Calculations on monoclinic Na₂Sc₂NpSe₆ (C2/m) with r2SCAN+rVV10 yield an electron density of states mass of 5.2 m_e, an effective density of conduction states at 300 K of 3e+20 per cm³, a distance to the next conduction band of its spin of 0.01 eV, a hole mass of 5.8 m_e, a hole density of states mass of 6.5 m_e and an effective density of valence states at 300 K of 4.2e+20 per cm³.

Calculations on cubic SrCaAuBi (F-43m) with r2SCAN+rVV10 yield an electron density of states mass of 1.4 m_e, an effective density of conduction states at 300 K of 4.3e+19 per cm³, a distance to the next conduction band of 0.20 eV, a hole mass of 0.15 m_e, a hole density of states mass of 0.65 m_e and an effective density of valence states at 300 K of 1.3e+19 per cm³.

With r²SCAN, we obtain for trigonal Cs₃PmNb₂O₈ (P-3m1) an electron density of states mass of 1.6 m_e, an effective density of conduction states at 300 K of 5e+19 per cm³, a distance to the next conduction band of 0.00 eV, a hole mass of 5.4 m_e, a hole density of states mass of 12 m_e and an effective density of valence states at 300 K of 1e+21 per cm³.

With r2SCAN+U, we obtain for monoclinic RbCrV₂O₇ (P2/c) an electron density of states mass of 7.5 m_e, an effective density of conduction states at 300 K of 5.1e+20 per cm³, a distance to the next conduction band of its spin of 0.01 eV, a distance to the conduction bottom of the other spin of 0.01 eV, a hole mass of 13 m_e and a hole density of states mass of 15 m_e.

Calculations on CaAg2SiSe4 (I222) with r2SCAN+rVV10 yield an electron density of states mass of 0.24 m_e, an effective density of conduction states at 300 K of 3e+18 per cm³, a distance to the next conduction band of 1.12 eV, a hole mass of 0.33 m_e, a hole density of states mass of 0.38 m_e and an effective density of valence states at 300 K of 5.9e+18 per cm³.

Calculations on orthorhombic SrPrCuSe₃ (Pnma) with r2SCAN+rVV10 yield an electron density of states mass of 0.72 m_e, an effective density of conduction states at 300 K of 1.5e+19 per cm³, a distance to the next conduction band of 0.22 eV, a hole mass of 1.2 m_e, a hole density of states mass of 1.6 m_e and an effective density of valence states at 300 K of 5.3e+19 per cm³.

Calculations on CuZnP2O7 (P-1) with r²SCAN yield an electron density of states mass of 16 m_e, an effective density of conduction states at 300 K of 1.5e+21 per cm³, a distance to the next conduction band of its spin of 0.02 eV, a hole mass of 7.9 m_e, a hole density of states mass of 7.1 m_e and an effective density of valence states at 300 K of 4.7e+20 per cm³.

With r2SCAN+U, we obtain for orthorhombic SrCoF₄ (Ama2) an electron density of states mass of 37 m_e, an effective density of conduction states at 300 K of 5.6e+21 per cm³, a distance to the next conduction band of its spin of 0.00 eV, a hole mass of 32 m_e, a hole density of states mass of 27 m_e and an effective density of valence states at 300 K of 3.5e+21 per cm³.

Calculations on monoclinic Sr₂N₂S (C2/c) with r²SCAN yield an electron density of states mass of 1.6 m_e, an effective density of conduction states at 300 K of 4.8e+19 per cm³, a distance to the next conduction band of its spin of 0.04 eV, a hole mass of 3.0 m_e, a hole density of states mass of 4.8 m_e and an effective density of valence states at 300 K of 2.7e+20 per cm³.

With r2SCAN+rVV10, we obtain for monoclinic Cs₂RbInO₃ (C2/m) an electron density of states mass of 0.43 m_e, an effective density of conduction states at 300 K of 7e+18 per cm³, a distance to the next conduction band of 1.97 eV, a hole mass of 5.6 m_e, a hole density of states mass of 4.7 m_e and an effective density of valence states at 300 K of 2.6e+20 per cm³.

Calculations on triclinic C₁₀H₁₄DyN₃O₁₀ (P-1) with r2SCAN+rVV10 yield an electron density of states mass of 11 m_e, an effective density of conduction states at 300 K of 8.8e+20 per cm³, a distance to the next conduction band of 0.06 eV, a hole density of states mass of 19 m_e, an effective density of valence states at 300 K of 2.1e+21 per cm³ and a distance to the next valence band of 0.05 eV.

Calculations on orthorhombic Bi₂CuSbSe₅ (Cmc2₁) with r2SCAN+rVV10 yield an electron density of states mass of 0.32 m_e, an effective density of conduction states at 300 K of 4.4e+18 per cm³, a distance to the next conduction band of 0.36 eV, a hole mass of 0.81 m_e, a hole density of states mass of 1.4 m_e and an effective density of valence states at 300 K of 4.3e+19 per cm³.

With r²SCAN, we obtain for cubic Cs₄CaHg₃F₁₂ (Im-3m) an electron density of states mass of 0.53 m_e, an effective density of conduction states at 300 K of 9.7e+18 per cm³, a distance to the next conduction band of 2.32 eV, a hole mass of 0.89 m_e, a hole density of states mass of 0.87 m_e and an effective density of valence states at 300 K of 2e+19 per cm³.

With r²SCAN, we obtain for trigonal SrAgScF₆ (P-31c) an electron density of states mass of 0.65 m_e, an effective density of conduction states at 300 K of 1.3e+19 per cm³, a distance to the next conduction band of 0.91 eV and a distance to the next valence band of 0.00 eV.

Calculations on LiDyW2O8 (P2/c) with r²SCAN yield an electron density of states mass of 5.6 m_e, an effective density of conduction states at 300 K of 3.3e+20 per cm³, a distance to the next conduction band of 0.00 eV, a hole mass of 3.4 m_e, a hole density of states mass of 4.1 m_e and an effective density of valence states at 300 K of 2.1e+20 per cm³.

With r2SCAN+rVV10, we obtain for monoclinic Na₂Sr₃PaS₆ (C2/m) an electron density of states mass of 0.68 m_e, an effective density of conduction states at 300 K of 1.4e+19 per cm³, a distance to the next conduction band of its spin of 0.20 eV, a distance to the conduction bottom of the other spin of 0.14 eV, a hole density of states mass of 15 m_e and an effective density of valence states at 300 K of 1.4e+21 per cm³.

With r²SCAN, we obtain for orthorhombic Sr₃CrN₄ (Pmn2₁) an electron density of states mass of 2.9 m_e, an effective density of conduction states at 300 K of 1.2e+20 per cm³, a distance to the next conduction band of 0.13 eV, a hole mass of 2.6 m_e, a hole density of states mass of 2.6 m_e and an effective density of valence states at 300 K of 1e+20 per cm³.

With r2SCAN+rVV10, we obtain for orthorhombic CH₇ClCuN₂O₆ (Pnma) an electron density of states mass of 13 m_e, an effective density of conduction states at 300 K of 1.1e+21 per cm³, a distance to the next conduction band of its spin of 0.00 eV, a hole mass of 9.4 m_e, a hole density of states mass of 10 m_e and an effective density of valence states at 300 K of 8.1e+20 per cm³.

With r²SCAN, we obtain for SrHfF6 (Fm-3m) an electron density of states mass of 0.66 m_e, an effective density of conduction states at 300 K of 1.4e+19 per cm³, a distance to the next conduction band of 0.49 eV, a hole mass of 8.1 m_e, a hole density of states mass of 26 m_e and an effective density of valence states at 300 K of 3.3e+21 per cm³.

Calculations on monoclinic Na₃NpO₄(OH)₂·6H₂O (C2/c) with r2SCAN+rVV10 yield an electron density of states mass of 41 m_e, an effective density of conduction states at 300 K of 6.5e+21 per cm³, a distance to the next conduction band of 0.00 eV, a hole mass of 25 m_e, a hole mass within layers of 21 m_e and a hole density of states mass of 16 m_e.

Calculations on triclinic C₃₀H₃₀ClNO₆S (P1) with r2SCAN+rVV10 yield an electron density of states mass of 12 m_e, an effective density of conduction states at 300 K of 1e+21 per cm³, a distance to the next conduction band of 0.30 eV, a hole density of states mass of 18 m_e, an effective density of valence states at 300 K of 2e+21 per cm³ and a distance to the next valence band of 0.92 eV.

With r2SCAN+rVV10, we obtain for triclinic CsPdHBr₆ (P-1) an electron density of states mass of 1.1 m_e, an effective density of conduction states at 300 K of 3.1e+19 per cm³, a distance to the next conduction band of 0.35 eV, a hole mass of 2.0 m_e, a hole density of states mass of 5.4 m_e and an effective density of valence states at 300 K of 3.1e+20 per cm³.

Calculations on Na2Ga2TeSe3 (C2) with r2SCAN+rVV10 yield an electron density of states mass of 0.24 m_e, an effective density of conduction states at 300 K of 2.9e+18 per cm³, a distance to the next conduction band of 1.08 eV, a hole mass of 0.62 m_e, a hole density of states mass of 0.64 m_e and an effective density of valence states at 300 K of 1.3e+19 per cm³.

With r2SCAN+rVV10, we obtain for orthorhombic C₆H₃Br₃N₂ (Pca2₁) an electron density of states mass of 4.1 m_e, an effective density of conduction states at 300 K of 2.1e+20 per cm³, a distance to the next conduction band of 0.00 eV, a hole mass of 16 m_e, a hole density of states mass of 11 m_e and an effective density of valence states at 300 K of 9.5e+20 per cm³.